Task: estimate the PBE0-D3(BJ) on r²SCAN+rVV10 geometries result for the reaction B-C + CH3OH → B-OCH3 + H-C of one molecule with one B-C bond in SiBCN glass (H atomic fraction 8%, model stoichiometry Si28B24N54C8H10) (lowest found in a search over such bonds) (remark: barely checked against measurements; the glass is a bond-switching model; this glass's gap and easiest reactions may be those of defects; probably about 0.2 eV too low, to judge by coupled cluster on molecules; the molecule may have easier ways to react).
Answer: transition-state energy (relative to the free gas and the empty glass) 0.75 eV

Task: estimate the DD-PBE0 on HSE06 geometries result for the B-Sc pair (BAl–ScAl) in 2H-AlN (charge -1, spin 1/2, about C1 symmetry, nucleus: Sc with 5 N at 2.08 to 2.86 Å, part of the defect and with the most spin) (remark: not checked against measurements).
Answer: quadrupole coupling eQVzz/h of ⁴⁵Sc -22.7 MHz

Q: What does rev-vdW-DF2//r²SCAN+rVV10 give for the reaction Pb* + 2 F* + 2 CH4(g) → Pb vacancy + Pb(CH3)2(g) + 2 HF(g) at a top Pb atom (originally bonded to 7 F) on PbF2(111) in the β phase (1.35 nm² cell) (remark: r2SCAN+rVV10 missed its lab check on which materials etch; may include a rearrangement of the surface; the vacancy's form may be peculiar to r2SCAN+rVV10)?
A: The overall reaction energy per atom removed is 6.38 eV.

Task: estimate the rev-vdW-DF2 result for atomic H adsorbed on Si-terminated CoSi2(111) precovered with 1.3 iPr-amd per nm² (1.49 nm² cell, iPr-amd: N,N'-diisopropylacetamidinate) (remark: this method missed its lab check on clean surfaces).
Answer: formation energy (against H2(g)) -0.35 eV

Q: What does DFT-HSE06 give for the Zn-Co pair (Zn_Si–Co_i) in diamond cubic Si (Fd-3m) (charge -1, spin 1, about C3v symmetry, nucleus: Co with 1 Zn at 2.40 Å and 9 Si at 2.48 to 2.78 Å, part of the defect and with the most spin) (remark: not checked against measurements)?
A: The quadrupole coupling eQVzz/h of ⁵⁹Co is 7.92 MHz and the field-gradient asymmetry η is 0.00.

Q: What does DFT-r2SCAN give for a Ga atom (bonded to 4 O; 2.63 Å from the defect) at interstitial H (charge +1; as a hydroxyl; nearest metals Ga at 2.4 Å, Ga at 2.6 Å, Ga at 2.7 Å, In at 2.8 Å and In at 2.9 Å) in indium gallium oxide (amorphous, 1 In per 5 Ga) (remark: such values missed their lab check; a learned potential made the glass)?
A: The quadrupole coupling C_Q of ⁷¹Ga is 12.3 MHz and the field-gradient asymmetry η is 0.86.

Q: What does r²SCAN+rVV10 give for the reaction Br* + H* → HBr(g) (recombinative desorption) at the two atoms of the upper terrace's last dimer (Si-Br and Ge-H) on otherwise clean, 2×1-reconstructed (001) face of silicon with rebonded steps of type SB (4.73 nm² cell) (remark: not checked against measurements; a structure isn't fully relaxed; the steps were kept buckled, though a level form with spins is lower in some methods)?
A: The reaction energy (to the adsorbed products, before desorption) is 2.38 eV.

Q: What does DFT-HSE06 give for N on O's site next to a vacancy of O in ZrSiO4 (I41/amd) (charge 0, spin 1/2, about Cs symmetry, nucleus: O with 1 Si at 1.63 Å and 2 Zr at 2.13 to 2.26 Å, 1.63 Å from the atom with the most spin, mean of 2 alike) (remark: this charge is never the stable one)?
A: The principal ¹⁷O hyperfine value (smallest in size) is -17.1 MHz, the principal ¹⁷O hyperfine value (middle in size) is -17.6 MHz, the principal ¹⁷O hyperfine value (largest in size) is -37.3 MHz and the core-polarization part of the isotropic ¹⁷O hyperfine coupling is 5.03 MHz.

Task: estimate the DFT-r2SCAN result for a substitutional Hf impurity at the Ti site (HfTi) in TiC (Fm-3m) (rich limits set by the pure elements or spontaneous vacancies, ignoring other compounds) (remark: not checked against measurements).
Answer: solution energy (Ti-rich, Hf from bulk Hf) -1.01 eV and solution energy (C-rich, Hf from bulk Hf) -1.81 eV

Q: What does DFT (LDA) give for an SnS-type monolayer of Si2SSe (Si and S above, Si and Se below) (in a form with no polar shift, on its own relaxed lattice) (remark: not checked against measurements; the gap closes away from the polar form, so it's sensitive to the k-mesh; the gap closes, so it's sensitive to the k-mesh)?
A: The energy relative to the polar form is 75.86 meV per 4-atom cell.

Task: estimate the G0W0@ωB97X-D3(BJ)//ωB97X-D3(BJ) result for gaseous ScCl3(OMe2) (name: trichloro(dimethyl ether)scandium) (remark: not checked against measurements).
Answer: binding energy of occupied level 13 (counted from the highest, with levels of like energy grouped) 23.7 eV, binding energy of occupied level 14 (counted from the highest, with levels of like energy grouped) 23.8 eV, binding energy of occupied level 15 (counted from the highest, with levels of like energy grouped) 25.2 eV, binding energy of occupied level 16 (counted from the highest, with levels of like energy grouped) 34.1 eV and binding energy of occupied level 17 (counted from the highest, with levels of like energy grouped) 39.7 eV

Task: estimate the rev-vdW-DF2 with HSE06 band edges result for a substitutional As impurity at the Te site (AsTe) in Bi3SbTe6 (R-3m) (an ordered alloy, on the 6c site with 3 Bi neighbours at a mean 3.07 Å, with the pure elements as reservoirs) (remark: not checked against measurements).
Answer: formation energy with Fermi level in mid gap 0.59 eV and most stable charge with Fermi level in mid gap -1 e

Task: estimate the one-shot HSE06 on r²SCAN+rVV10 orbitals and geometries result for a slab model of the orthorhombic Pca21 Hf0.5Zr0.5O2 (001) surface (free-standing, 6 cation layers) (polar axis c, Hf and Zr in alternate planes, 1×2 cell, with 1 × (OH⁻ added on the positive face and H⁺ added on the negative face) per 53 Å² cell) (remark: not checked against measurements; includes the effect of the field from its faces' net charge; rough, as the bare film leaves this phase).
Answer: energy change from the bare film (per pair of charges put on the faces, taking up H2O, negative if favorable) 0.560 eV

Q: What does r²SCAN on HSE06 geometries give for N on O's site next to a vacancy of Mg in MgO (Fm-3m) (charge 0, spin 1/2, about Cs symmetry, nucleus: Mg with 5 O at 2.03 to 2.16 Å and 1 N at 2.21 Å, 2.21 Å from the atom with the most spin, mean of 2 alike) (remark: this charge is never the stable one; the isotropic part lacks core polarization)?
A: The isotropic ²⁵Mg hyperfine coupling a is 2.90 MHz and the axial ²⁵Mg hyperfine coupling b (A∥ = a + 2b) is -0.12 MHz.

Q: What does r²SCAN with semicore states give for an O atom (bonded to 3 Ga at 1.82 to 1.92 Å) in gallium zinc oxide (amorphous, 2 Ga per 1 Zn) (defect-free, quenched sample 3) (remark: such values missed their lab check; a learned potential made the glass)?
A: The quadrupole coupling C_Q of ¹⁷O is 5.65 MHz.

Task: estimate the r²SCAN ΔSCF on r²SCAN+rVV10 geometries result for an O atom (in C5O5W; bonded to C, and to Ru of the surface; one of 2 alike) of the adsorbed product of the step W(CO)6 → W(CO)5* + CO* on Ru(0001) (clean surface) (coverage 0.99 per nm²) (remark: its lab check passed, but had no case like this; the product may have lower forms).
Answer: core-level O 1s binding energy (from the Fermi level, calibrated to one measured line) 531.09 eV

Task: estimate the LAK on r²SCAN geometries result for an O atom (bonded to 2 In and 1 Ga; 3.23 Å from the defect) at an O vacancy (charge +2; the missing O was bonded to 2 In and 2 Zn; nearest metals Zn at 1.8 Å, Zn at 2.0 Å, In at 2.4 Å, In at 2.4 Å and Ga at 3.1 Å) in amorphous 5:1:3 indium-gallium-zinc oxide (remark: such values missed their lab check; a learned potential made the glass; includes a lasting rearrangement of the glass).
Answer: quadrupole coupling C_Q of ¹⁷O 4.22 MHz

Task: estimate the LAK on r²SCAN geometries result for an O atom (bonded to 4 Zn; 2.95 Å from the defect) at interstitial H (charge -1; as a hydroxyl; nearest metals Zn at 2.2 Å, Zn at 2.4 Å, Zn at 2.5 Å, Zn at 2.5 Å and Zn at 2.6 Å) in indium zinc oxide (amorphous, 1 In per 2 Zn) (remark: such values missed their lab check; a learned potential made the glass; it may ionize in a larger cell; metals trap two of the electrons, and in HSE06 such forms are almost never as stable as charge +1; includes a lasting rearrangement of the glass).
Answer: quadrupole coupling C_Q of ¹⁷O -2.31 MHz

Q: What does transition-state theory on RPBE with r²SCAN+rVV10's prefactor give for Co/Os(0001) (single adatom, B step, triangular microfacet) (remark: the same calculation in r2SCAN+rVV10 missed its lab check on barriers)?
A: The rate per path of hopping on the terrace (25 °C) is 2.1e+07 s⁻¹, the rate per path of hopping on the terrace (100 °C) is 2.3e+08 s⁻¹, the rate per path of hopping on the terrace (250 °C) is 3.5e+09 s⁻¹ and the rate per path of hopping on the terrace (400 °C) is 1.6e+10 s⁻¹.

Task: estimate the r²SCAN ΔSCF on r²SCAN+rVV10 geometries result for an O atom (bonded to O) of intact adsorbed O3 on fluorinated (-111) surface of monoclinic HfO2 with 18.3 F atoms per nm² (coverage 0.76 per nm²) (remark: not checked against measurements; the surface is metastable, as it has a lower form; less sure, as electrons probably drifted into a level that the hole pulls down).
Answer: core-level O 1s binding-energy shift (relative to O bonded to O in gaseous O3) -1.41 eV and final-state (screening) part of the O 1s shift (relative to O bonded to O in gaseous O3) -3.22 eV

Q: What does PBEsol on HSE06 geometries give for the N-N pair (NO–NO) in cubic Y2O3 (Ia-3) (charge +3, spin 1/2, about C1 symmetry, nucleus: O with 4 Y at 2.27 to 2.33 Å, 2.96 Å from the atom with the most spin)?
A: The isotropic ¹⁷O hyperfine coupling a is -1.64 MHz, the axial ¹⁷O hyperfine coupling b (A∥ = a + 2b) is -1.30 MHz, the quadrupole coupling eQVzz/h of ¹⁷O is 1.16 MHz and the net spin on the atom (in its Voronoi cell) is 0.008 electrons.

Task: estimate the r²SCAN+rVV10 result for the reaction PH3(g) + CH3* → PH2* + CH4(g) (exchange with a surface group; the molecule's H atom bonds to the surface group's C atom, and the rest of the molecule stays on the surface) at a surface Ga atom on otherwise uncovered (110) surface of GaSb (a neighbouring Sb bears H, 1.58 nm² cell) (remark: not checked against measurements).
Answer: adsorption energy before reaction (negative if bound) -0.86 eV, reaction energy (from the separated reactants to the separated products) -0.75 eV, reaction energy (from the separated reactants to the adsorbed products, before desorption) -0.96 eV and desorption energy of the gaseous product 0.21 eV

Task: estimate the rev-vdW-DF2 result for CHCHCCHC* → CHCHCCC* + H*, Al/Cu-terminated η2-CuAl(001), axes b < c < a (remark: not checked against measurements).
Answer: reaction energy (each species adsorbed separately) 0.41 eV

Task: estimate the r²SCAN-D4//ωB97X-D3(BJ) result for the gas-phase silylation Ir(hfac)(CO)2 + SiH4 → Ir(SiH3)(CO)2 + Hhfac (Hhfac: hexafluoroacetylacetone (enol), hfac: hexafluoroacetylacetonate) (remark: not checked against measurements).
Answer: transition-state enthalpy at 298 K (relative to the separated reactants, singlet path, step 2 of 2) 61.9 kJ/mol